According to r2SCAN+rVV10, tetragonal ordered HgIn$_{0.5}$Ga$_{1.5}$Te$_4$ (space group #81) has a net spin moment of 0.00 μB per atom.
In the lab, B (β, R-3m) shows a bulk modulus of 185 GPa (fit to 10 GPa, neutron diffraction). At the DFT-PBE level, α-rhombohedral B shows a compression modulus of 211 GPa.
At the DFT-r2SCAN level, orthorhombic FeCrO$_2$(OH)$_2$ (space group #43) shows a formation enthalpy of -1.67 eV/atom.
At the DFT-r2SCAN level, monoclinic LiCaNiF$_6$ (space group #15) (element: Li) shows an energy above hull after full Li removal of 7 meV/atom.